Calculated properties

* SbInO3 (space group R3c): hybrid DFT (HSE06) (remark: doubtful) calculated energy band gap 4.09 eV
* Cu3Co11 (space group P-6m2): DFT (r2SCAN) density of states within about 0.4 eV of the Fermi energy 0.747 states/eV per atom, spin polarisation near the Fermi level -64.21 %, highest spin magnetic moment among all atomic sites 1.892 μ_B
* Mo2Nb2CN3 (space group P2/m), P(N) (site 2 of 3), 1 in 12: DFT (r2SCAN) lattice parameter a 5.165 Å, unit-cell parameter b 2.976 Å, unit cell dimension c 5.575 Å, avg. dopant–NN distance (6 neighbors) 2.336 Å, change in average atomic volume 3.316 %
* Al4Cu2Fe (space group R-3m), (0001) surface, 13.2 Å film: MS-B86bl (remark: doubtful: it includes the strain energy of another functional's geometry) γ_surf 1.39 J m⁻²